Compound; Space group; Case; Method; Remark; Result
o-HfO₂; Pca2₁, No. 29; nitrogen–aluminum complex (NO–AlHf), charge +1, at a 3-fold site of O, C1 symmetry, local vibrational mode: the only one, mainly a stretch of O-N; HSE06 at r2SCAN's lattice; its lab check passed, but had no case like this; harmonic wavenumber 1002 cm-1
gas-phase proton-transfer reaction Ta(NH₂)Br₄ + NH₃ → Ta(NH₂)₂Br₃ + HBr; -; -; ωB97M-V//ωB97X-D3(BJ); this method missed its lab check on transition metals' reaction enthalpies; "reaction enthalpy at 298 K 34.9 kJ/mol; Gibbs energy of reaction at 100 °C and 1 bar 33.4 kJ/mol; Gibbs energy of reaction at 200 °C and 1 bar 32.4 kJ/mol; Gibbs energy of reaction at 300 °C and 1 bar 31.1 kJ/mol; Gibbs energy of reaction at 400 °C and 1 bar 29.6 kJ/mol"
bulk solid Fe₃(CO)₉S₂; -; crystalline molecular solid, P-1 symmetry, primitive-cell Z = 2; rev-vdW-DF2; "this method missed its lab check on differences between like compounds; probably too high, as the crystal has no thermal expansion or disorder; a very soft mode may overstate the entropy and pressure"; sublimation entropy at 298 K and 1 bar 261 J/(mol K)
a-InGaZnO₄ (cooling rate 3 K/ps); -; "O atom (of a hydroxyl; neighbours Ga at 1.85 Å (which has 4 O), Ga at 2.14 Å (5 O); H at 0.992 Å; 0.99 Å from the defect) at interstitial H (charge +1; as a hydroxyl; nearest metals Ga at 2.3 Å, Ga at 2.6 Å, In at 2.8 Å, In at 3.1 Å and In at 3.1 Å), broadened by 1 eV, energy scale aligned to the experimental peak of ZnO"; LAK with a full core hole on r2SCAN geometries; "such values missed their lab check; a learned potential made the glass"; "onset of the O K-edge absorption (where the cross-section reaches 0.25 Mb) 533.24 eV; centroid of the O K-edge absorption (over 528 to 548 eV) 539.58 eV; peak energy of the O K-edge absorption (1st of 2 peaks) 537.7 eV; peak energy of the O K-edge absorption (2nd of 2 peaks) 539.7 eV"